Simulation summary

| Compound | Space group | Case | Functional | Remark | Result |
|---|---|---|---|---|---|
| ordered Mg0.5Zn0.5O | R3m | +1.6% equibiaxial strain in (0001), other strain components zero | rigid-ion Morse (force field) | - | strain energy 5.703 meV per atom; ⟨σ_∥⟩ (tension positive) 4.637 GPa |
| GeSSe | P3m1 | -2.4% equibiaxial strain in (0001), other strain components zero | SevenNet-l3i5+D3(BJ) (machine-learned potential) | - | strain energy 12.26 meV per atom; ⟨σ_∥⟩ (tension positive) -4.305 GPa |
| CdZnSn2O6 | R3 | +2.25% [0001] uniaxial strain | MACE-MPA-0 (machine-learned potential) | - | strain energy 2.546 meV per atom; uniaxial stress (+ tensile, − compressive) 2.837 GPa |
| YNbO4 | P2/c | -2% (010) biaxial strain | RPBE | - | strain energy 9.631 meV per atom; ⟨σ_∥⟩ (tension positive) -6.179 GPa |
| ZnTe | P63mc | -1% uniaxial strain along [0001] | DFT (LDA) | - | strain energy 0.680 meV per atom; uniaxial stress (+ tensile, − compressive) -0.788 GPa |
| rutile SnO2 | - | +1% [001] uniaxial strain | DFT (PBEsol) | - | strain energy 1.073 meV per atom; uniaxial stress (+ tensile, − compressive) 2.894 GPa |
| Pb2TeSeO6 | Pm | -3% [010] uniaxial strain | SevenNet-l3i5 (machine-learned potential) | - | strain energy 2.279 meV per atom; uniaxial stress (+ tensile, − compressive) -1.409 GPa |
| WMoS4 | - | sheet, +6% uniaxial strain in its plane, at right angles to a shortest lattice vector | Stillinger-Weber (force field) | - | strain energy 31.99 meV per atom; in-plane uniaxial stress (+ tensile, − compressive) 5.846 N/m |
| Fe2CoNi | P4/mmm | +1% equibiaxial strain in (100), other strain components zero | MEAM (force field) | - | strain energy 2.814 meV per atom; ⟨σ_∥⟩ (tension positive) 3.805 GPa |
| Si3As3N | P63/m | +3% biaxial strain in the (0001) plane, other dimensions held | PET-OMat-S+D3(BJ) (machine-learned potential) | - | strain energy 15.97 meV per atom; ⟨σ_∥⟩ (tension positive) 4.062 GPa |
| Nb2O2F3 | C2/c | +3% (001) biaxial strain | DFT (PBE) | - | strain energy 12.29 meV per atom; ⟨σ_∥⟩ (tension positive) 4.918 GPa |
| K2SeBr6 | Fm-3m | -1% [110] uniaxial strain | DFT (r2SCAN) | - | strain energy 0.263 meV per atom; uniaxial stress (+ tensile, − compressive) -0.235 GPa |
| SnS2 | Fd-3m | +2% [110] uniaxial strain | DFT (PBEsol) | - | strain energy 1.902 meV per atom; uniaxial stress (+ tensile, − compressive) 1.287 GPa |
| wurtzite InAs | - | -1.5% (0001) biaxial strain | PET-OMAD-S (machine-learned potential) | - | strain energy 4.414 meV per atom; ⟨σ_∥⟩ (tension positive) -1.690 GPa |
| InAl2As3 | P3m1 | +1.6% [0001] uniaxial strain | DFT (PBEsol) | - | strain energy 2.168 meV per atom; uniaxial stress (+ tensile, − compressive) 1.782 GPa |
| B1 LiH | - | -2% (001) biaxial strain | rev-vdW-DF2 | - | strain energy 2.420 meV per atom; ⟨σ_∥⟩ (tension positive) -2.044 GPa |
| ordered Sb2S1.5Te1.5 | C2/m | +2% equibiaxial strain in (001), other strain components zero | PET-OMat-S+D3(BJ) (machine-learned potential) | - | strain energy 5.134 meV per atom; ⟨σ_∥⟩ (tension positive) 1.290 GPa |
| GeSi2O6 | C2 | +1.6% biaxial strain in the (100) plane | rigid-ion Morse (force field) | - | strain energy 1.347 meV per atom; ⟨σ_∥⟩ (tension positive) 0.967 GPa |
| ordered Zr0.75Ti0.25Zn2 | R3m | [0001] axis strained by +2.25%, remaining dimensions unchanged | CHGNet 0.3.0 (machine-learned potential) | - | strain energy 3.036 meV per atom; uniaxial stress (+ tensile, − compressive) 2.602 GPa |
| In6PAs5 | Pm | shear strain of +4.5% between the [001] and [100] directions | MACE-MPA-0 (machine-learned potential) | - | strain energy 3.408 meV per atom; τ 0.821 GPa |
| NiMn | R-3m | +3% (0001) biaxial strain | MEAM (force field) | - | strain energy 16.93 meV per atom; ⟨σ_∥⟩ (tension positive) 7.181 GPa |
| TiAl | P4/nmm | +2% [110] uniaxial strain | DFT (r2SCAN) | doubtful | strain energy 1.671 meV per atom |
| GaAlPSb | Pmm2 | shear strain of +4.5% between the [010] and [001] directions | DFT (PBEsol) | - | strain energy 6.954 meV per atom; τ 2.036 GPa |
| TaMnRuAl | F-43m | -0.5% (001) biaxial strain | PET-OMat-S (machine-learned potential) | - | strain energy 0.721 meV per atom; ⟨σ_∥⟩ (tension positive) -1.562 GPa |